Calculated properties

Calculations on a pair made of a zirconium-for-hafnium substitution and a zirconium-for-hafnium substitution (Zr_{Hf}–Zr_{Hf}) in monoclinic HfO2 in No. 14 (charge -1, spin 1/2, about C1 symmetry, nucleus: O with 2 Hf at 2.00 to 2.10 Å and 1 Zr at 2.09 Å, 2.09 Å from the atom with the most spin) with DD-PBE0 on HSE06 geometries yield a ¹⁷O Fermi contact term of -1.76 MHz, an anisotropic ¹⁷O hyperfine coupling constant b (A∥ = a + 2b) of -3.59 MHz, an e²qQ/h for ¹⁷O of 1.04 MHz and a net unpaired spin inside the atomic Voronoi polyhedron of 0.054 electrons.

Calculations on La on Al's site next to La on Al's site in alpha-Al2O3 in R-3c (charge +1, spin 1/2, about C1 symmetry, nucleus: O with 2 Al at 1.88 to 1.94 Å and 2 La at 2.20 to 2.41 Å, 2.16 Å from the atom with the most spin) with PBEsol on HSE06 geometries yield a ¹⁷O Fermi contact term of -41.3 MHz, an anisotropic ¹⁷O hyperfine coupling constant b (A∥ = a + 2b) of -52.0 MHz, an e²qQ/h for ¹⁷O of -4.42 MHz and a net unpaired spin inside the atomic Voronoi polyhedron of 0.318 electrons.